Computed values

## SnCu2BeS4 in C2
DFT (PBEsol) results
remark: doubtful: it relaxed to a cell whose proportions differ from the given one's by over 8%
photon energy at which the absorption coefficient reaches 10 μm⁻¹: 1.376 eV
reflectivity at 589 nm: 22.97 %
real refractive index (589 nm): 2.668
optical extinction coefficient at a wavelength of 589 nm: 0.633
real refractive index (193 nm): 2.589
optical extinction coefficient at a wavelength of 193 nm: 1.692

## Ta2BaSe6 in C2/m
DFT (LDA) results
remark: doubtful: it includes the strain energy of another functional's geometry
ΔE_f: -0.83 eV/atom

## Ni4Co2Fe in R3m, (11-20) surface, film thickness 6.1 Å
DFT (r2SCAN) results
net magnetization: 1.42 μB/atom

## Mo10Nb3TiTa2 in Amm2
hybrid DFT (HSE06) results
ΔE_f: -0.13 eV/atom

## Nb3V2Ru3 in Amm2
MS-PBEl results
remark: doubtful: it includes the strain energy of another functional's geometry
V5Ru3–Nb5Ru3 mixing energy (Cmmm endmembers as reference): 31.92 meV per atom

## Co6AlGe in P4/mmm, neutral Co vacancy (site 3 of 3), 32-atom cell
DFT (PBEsol) results
density of electronic states g(E) within roughly 0.4 eV on either side of the Fermi level: 1.185 states/eV per atom
spin polarization near E_F: -62.51 %
cell spin magnetic moment: 29.72 Bohr magnetons
largest local magnetic moment (spin contribution): 1.738 Bohr magnetons

## AlTiN in I-4m2, (1 0 0) surface, film thickness 8.3 Å
DFT (r2SCAN) results
density of electronic states g(E) within roughly 0.2 eV on either side of the Fermi level: 0.572 states/eV per atom

## SnCoNa2O4 in P2/m, Bi replacing Sn (Bi_{Sn}), on 1 of 4 sublattice sites
GW (G0W0 from HSE06) results
remark: doubtful
calculated maximum gap around the Fermi energy: 1.827 eV

## PtPdRb2O4 in Amm2, (0 1 0) surface, film thickness 12.1 Å
hybrid DFT (HSE06) results
remark: doubtful: it includes the strain energy of another functional's geometry
specific surface energy: 0.17 J/m2

## V5Si in Cmmm, (0 1 0) surface, film thickness 18.3 Å
r2SCAN+D3(BJ)-ATM results
E_vac − E_F: 5.08 eV

## WSi2 in Cmcm
DFT (r2SCAN) results
calculated E_g: 0.00 eV
experiment: WSi2 (hexagonal, P6222): band gap 0.4 eV (film, resistivity vs temperature)

## ZnAgTe2 in I-42d, (1 1 0) surface, film thickness 6.6 Å
vdW-DF2 results
remark: doubtful: it includes the strain energy of another functional's geometry
specific surface energy: 0.30 J/m2

## Ni3AgY2Ge4 in C222, Zn replacing Ge (Zn_{Ge}) (site 2 of 3), on 1 of 12 sublattice sites
HSEsol results
density of electronic states g(E) within roughly 0.4 eV on either side of the Fermi level: 0.358 states/eV per atom

## Sc2MgGe2 in P4/mbm, neutral C interstitial (C_{i}), vs. pure elements, 30 atoms/cell
r2SCAN+SOC results
remark: doubtful: it includes the strain energy of another functional's geometry
formation energy: 0.10 eV

## Cs2SrMgBi2 in P-4m2, Ag substituting for Mg, 1 in 4
DFT (LDA) results
remark: doubtful
cell spin magnetic moment: 0.007 Bohr magnetons
largest local magnetic moment (spin contribution): 0.001 Bohr magnetons

## Sn7BeMn4 in Cm, close dopant pair
MACE-MPA-0 (machine-learned potential) results
pair association energy (negative favors association): 0.008 eV

## AlPtMnTi in F-43m
MACE-MPA-0 (machine-learned potential) results
bulk modulus B_0: 154 GPa

## K2NiF4-type NiRb2F4, Al replacing Ni (Al_{Ni}), on 1 of 4 sublattice sites
r2SCAN+rVV10 results
cell spin magnetic moment: 1.002 Bohr magnetons
largest local magnetic moment (spin contribution): 1.717 Bohr magnetons

## Np4SO3 in Pm-3m
SevenNet-l3i5 (machine-learned potential) results
volume: 17.9 Å³/atom

## Ru6MnV5 in Cmmm
DFT (PBEsol) results
remark: not the ground state
v_L (polycrystal): 6.376 km/s
speed of sound (shear waves, polycrystal): 3.142 km/s
Debye temperature (elastic): 445.4 K

## Nb5Ta8 in P-1, (1 0 0) surface, film thickness 15.7 Å
DFT (PBEsol) results
E_vac − E_F: 4.17 eV

## RhLaGe in I4_1md, (1 1 0) surface, film thickness 6.1 Å
DFT (PBEsol) results
specific surface energy: 0.99 J/m2

## chalcopyrite ZnSnAs2 in I-42d, P substituting for As, 1 in 16
DFT (r2SCAN) results
energy of substitution: 0.01 eV

## Ni5Fe4Mn in P4/m, (1 1 0) surface, film thickness 3.9 Å
DFT (r2SCAN) results
specific surface energy: 2.62 J/m2

## ZrCo2Zn in P4/mmm, Hg substituting for Zn, 1 in 8
DFT (r2SCAN) results
density of electronic states g(E) within roughly 0.4 eV on either side of the Fermi level: 0.308 states/eV per atom

## zircon-type ytterbium vanadate, (1 0 0) surface, film thickness 10.5 Å
SOGGA results
remark: 4f levels left out
ionisation energy: 7.28 eV

## Sr2Rh in Fm-3m
SCAN+rVV10 results
density of electronic states g(E) within roughly 0.2 eV on either side of the Fermi level: 0.950 states/eV per atom
Fermi-surface average of v_F: 3.342 10⁵ m/s

## PtSnS2Se2, neutral vacant Sn site (Va_{Sn}) in a sheet, 36-atom supercell
DFT (PBEsol) results
remark: doubtful
ionisation energy: 5.29 eV

## CoPtNi2 in I-4m2, neutral Ni-on-Pt antisite, 32-atom cell
hybrid DFT (HSE06) results
cell spin magnetic moment: 35.67 Bohr magnetons
largest local magnetic moment (spin contribution): 2.367 Bohr magnetons

## LiBeAs in P63mc
r2SCAN+D4 results
harmonic average of the effective mass of holes over crystal directions: 0.235 m_0

## Au2Nb in I4/mmm, (0 0 1) surface, film thickness 6.0 Å
DFT (r2SCAN) results
nearest-neighbor distance averaged over all atoms: 2.847 angstrom
extent of the slab's atomic coordinates along the surface normal: 3.934 angstrom
minimum interatomic distance: 2.847 angstrom

## Zr3GeO8 in I-42m, neutral Ge-on-Zr antisite (4-fold site), 24-atom cell, from the pure elements
MACE-MPA-0 (machine-learned potential) results
formation energy: 5.43 eV